Simulation summary

reconstructed clean monoclinic HfO2(001) after O → 2 Cl replacement at a density of 5.7 per nm², recoil ejection of HfCl4 from the surface, HfCl4 (bridging ligands included) given a 3.703 eV kick normal to and out of the surface, 1 Hf-O and 2 Cl-Hf bonds to the surface, Hf lying 1.98 Å below the top atom, 1.06 nm² lateral cell, 0 K, one MD run | r2SCAN molecular dynamics (remark: may be off, as the trajectory didn't conserve energy well) | height gain of the HfCl4 after 497.03 fs 3.51 Å | height gain of the HfCl4 after 590.02 fs 4.00 Å